Calculated properties

Q: What does PBEsol give for a neutral Ga vacancy in InGaSb2 (space group Cm) (36-atom cell)?
A: The mean outward NN displacement Δr around the defect is -0.168 Å and the maximum host-atom displacement is 0.782 Å.

Task: estimate the PBE+D3(BJ) result for a neutral vacant oxygen site (next to 1 I and 1 Mg) in trigonal MgI2O6 (space group P3) (27-atom cell).
Answer: mean outward NN displacement Δr around the defect 0.021 Å and maximum host-atom displacement 0.276 Å

Task: estimate the r²SCAN result for a neutral indium-on-gallium antisite defect (site 2 of 3) in monoclinic InGa3O6 (space group Cm) (30-atom cell).
Answer: mean outward NN displacement Δr around the defect 0.162 Å and maximum host-atom displacement 0.180 Å

Task: estimate the PBEsol result for a neutral Si vacancy in SnSiGe2 (space group R3m) (28-atom cell).
Answer: mean outward NN displacement Δr around the defect -0.526 Å and maximum host-atom displacement 1.945 Å

Task: estimate the PBE+D3(BJ) result for a neutral W vacancy in WSe2 (space group P63/mmc) (under -1.2% of biaxial strain in the (0001) plane, 24-atom cell).
Answer: mean outward NN displacement Δr around the defect -0.058 Å and maximum host-atom displacement 0.059 Å

Q: What does r²SCAN give for a neutral vacant manganese site in ilmenite-type MnNiO3 (40-atom cell)?
A: The mean outward NN displacement Δr around the defect is 0.165 Å and the maximum host-atom displacement is 0.303 Å.

Task: estimate the PBE+D3(BJ) result for a neutral As-on-Sb antisite (site 1 of 2) in As2Sb2Se3Te3 (space group Cm) (30-atom cell).
Answer: mean outward NN displacement Δr around the defect -0.095 Å and maximum host-atom displacement 0.119 Å

Q: What does PBEsol give for a neutral vacant zirconium site in orthorhombic HfZrSi2 (space group Pmn2_1) (32-atom cell)?
A: The mean outward NN displacement Δr around the defect is -0.076 Å and the maximum host-atom displacement is 0.114 Å.

Task: estimate the PBE+D3(BJ) result for a neutral vacant tin site (next to 6 Se) in trigonal SnSSe (space group P3m1) (24-atom cell).
Answer: mean outward NN displacement Δr around the defect -0.217 Å and maximum host-atom displacement 1.265 Å

Q: What does r²SCAN give for a neutral vacant lithium site (next to 4 In and 4 Li) in cubic Li2AgIn (space group F-43m) (32-atom cell)?
A: The mean outward NN displacement Δr around the defect is -0.122 Å and the maximum host-atom displacement is 0.157 Å.

Q: What does PBEsol give for a neutral vacant antimony site (site 4 of 6) in trigonal InAl2Sb3 (space group P3m1) (36-atom cell)?
A: The mean outward NN displacement Δr around the defect is -0.582 Å and the maximum host-atom displacement is 0.634 Å.

Q: What does PBE give for a neutral vacant nitrogen site in cubic In4P3N (space group P-43m) (32-atom cell)?
A: The mean outward NN displacement Δr around the defect is 0.153 Å and the maximum host-atom displacement is 0.153 Å.

Q: What does PBE give for a neutral vacant zirconium site in tetragonal HfZrO4 (space group I4_1/a) (24-atom cell)?
A: The mean outward NN displacement Δr around the defect is 0.130 Å and the maximum host-atom displacement is 0.190 Å.

Q: What does rVV10 give for a neutral vacant tellurium site (next to 6 Sb) in rhombohedral GeSb2SeTe3 (space group R3m) (under -1.5% of biaxial strain in the (0001) plane (on the ordered crystal's own axes), 28-atom cell)?
A: The mean outward NN displacement Δr around the defect is -0.149 Å and the maximum host-atom displacement is 0.672 Å.

Q: What does PBE give for a neutral antimony-on-arsenic antisite defect (site 1 of 5) in trigonal In4Ga2As5Sb (space group P3m1) (36-atom cell)?
A: The mean outward NN displacement Δr around the defect is 0.129 Å and the maximum host-atom displacement is 0.139 Å.

Q: What does PBE give for a neutral vacant barium site in cubic Ba3CaH8 (space group Pm-3m) (48-atom cell)?
A: The mean outward NN displacement Δr around the defect is 0.390 Å and the maximum host-atom displacement is 0.415 Å.

Task: estimate the PBE+D3(BJ) result for a neutral platinum-on-titanium antisite defect in trigonal HfTiPtSe6 (space group P3m1) (36-atom cell).
Answer: mean outward NN displacement Δr around the defect -0.013 Å and maximum host-atom displacement 0.244 Å

Q: What does r²SCAN give for a neutral Sn vacancy in SnWO4 (space group I41md) (24-atom cell)?
A: The mean outward NN displacement Δr around the defect is 0.125 Å and the maximum host-atom displacement is 0.220 Å.

Q: What does PBE give for a neutral Si-on-Ge antisite (next to 4 Ge) in Ge2Si (space group Cm) (30-atom cell)?
A: The mean outward NN displacement Δr around the defect is -0.045 Å and the maximum host-atom displacement is 0.046 Å.

Task: estimate the r²SCAN result for a neutral vacant antimony site in tetragonal BSbO4 (space group I-4) (24-atom cell).
Answer: mean outward NN displacement Δr around the defect 0.443 Å and maximum host-atom displacement 0.754 Å

Q: What does PBE give for a neutral titanium-on-tantalum antisite defect in orthorhombic TiTaAgAl3 (space group Amm2) (36-atom cell)?
A: The mean outward NN displacement Δr around the defect is -0.009 Å and the maximum host-atom displacement is 0.040 Å.

Q: What does LDA give for a neutral sulfur-on-selenium antisite defect in rhombohedral Sn4S5Se3 (space group R3m) (24-atom cell)?
A: The mean outward NN displacement Δr around the defect is -0.010 Å and the maximum host-atom displacement is 0.029 Å.

Task: estimate the LDA result for a neutral Ni-on-Si antisite (site 1 of 5) in Co4NiSi10 (space group C2/m) (45-atom cell).
Answer: mean outward NN displacement Δr around the defect -0.010 Å and maximum host-atom displacement 0.024 Å

Q: What does r²SCAN give for a neutral vacant palladium site (next to 6 Pd and 6 Pt) in trigonal PtPd2 (space group P-3m1) (24-atom cell)?
A: The mean outward NN displacement Δr around the defect is -0.031 Å and the maximum host-atom displacement is 0.067 Å.

Task: estimate the PBEsol result for a neutral nickel-on-aluminum antisite defect (next to 6 Co and 2 Ni) in orthorhombic Co2Ni3Al5 (space group Cmmm) (40-atom cell).
Answer: mean outward NN displacement Δr around the defect -0.002 Å and maximum host-atom displacement 0.039 Å

Task: estimate the LDA result for a neutral O vacancy (site 4 of 5) in Pb2TiHfO6 (space group Pmm2) (30-atom cell).
Answer: mean outward NN displacement Δr around the defect 0.183 Å and maximum host-atom displacement 0.268 Å

Task: estimate the r²SCAN result for a neutral vacant nitrogen site (5-fold site) in tetragonal Ta4N5 (space group I4/m) (36-atom cell).
Answer: mean outward NN displacement Δr around the defect -0.044 Å and maximum host-atom displacement 0.176 Å

Task: estimate the PBE+D3(BJ) result for a neutral vacant fluorine site (1-fold site) in tetragonal BiF5 (space group I4/m) (24-atom cell).
Answer: mean outward NN displacement Δr around the defect 0.409 Å and maximum host-atom displacement 0.441 Å

Task: estimate the r²SCAN result for a neutral vacant cadmium site (site 2 of 2) in monoclinic MgCd2Zn3O6 (space group Cm) (36-atom cell).
Answer: mean outward NN displacement Δr around the defect 0.054 Å and maximum host-atom displacement 0.242 Å

Task: estimate the r²SCAN result for a neutral vacant calcium site in cubic CaCl2 (space group Fm-3m) (24-atom cell).
Answer: mean outward NN displacement Δr around the defect 0.107 Å and maximum host-atom displacement 0.107 Å

Task: estimate the PBE result for a neutral vacant oxygen site (next to 2 Ru and 1 Ti) in tetragonal TiRuO4 (space group P-42_1m) (24-atom cell).
Answer: mean outward NN displacement Δr around the defect 0.211 Å and maximum host-atom displacement 0.302 Å

Q: What does PBEsol give for a neutral Zn vacancy (site 2 of 3) in CdZn3S4 (space group P3m1) (32-atom cell)?
A: The mean outward NN displacement Δr around the defect is -0.075 Å and the maximum host-atom displacement is 0.234 Å.